DFT results

## rs-AlN with 4.17 cation% Sr and 4.17 cation% Hf, fully relaxed, single Al44Sr2Hf2N48 SQS
r2SCAN results
remark: not checked against measurements
unit-cell dimension a: 4.134 Å

## Zn-Ge co-doped h-BN-like GaN (4.17% Zn, 4.17% Ge of cation sites), constrained to be planar, fully relaxed, single Ga44Zn2Ge2N48 SQS
LDA results
remark: not checked against measurements
unit-cell dimension a: 3.278 Å
lattice constant c: 4.678 Å

## BP [F-43m]
RPBE results
length of lattice vector a: 4.572 Å
observed: a = 4.55 Å (zinc blende)

## Ca-Ti co-doped h-BN-like AlN (8.33% Ca, 8.33% Ti of cation sites), constrained to be planar, epitaxially strained to the (0001) plane of the wurtzite phase at -2% biaxial strain, single Al40Ca4Ti4N48 SQS
r2SCAN results
remark: not checked against measurements
unit-cell dimension a: 3.120 Å
lattice constant c: 4.620 Å